Computed values

[ωB97M-V//ωB97X-D3(BJ)] gas-phase reaction SiI3CH3 + HI → SiI4 + CH4 (remark: this method missed its lab check on activation energies): ΔH‡ (298 K, singlet path, vs. separated reactants) = 218.3 kJ mol⁻¹
[PW6B95-D3(BJ)//ωB97X-D3(BJ)] gas-phase protolysis Cu(iPr-amd) + HN(CH3)2 → Cu(N(CH3)2) + HiPr-amd, HiPr-amd: N,N'-diisopropylacetamidine, iPr-amd: N,N'-diisopropylacetamidinate (remark: the same calculation in ωB97M-V missed its lab check on activation energies; the saddle lies below the separated products): ΔH‡ (298 K, singlet path, vs. separated reactants) = -75.2 kJ mol⁻¹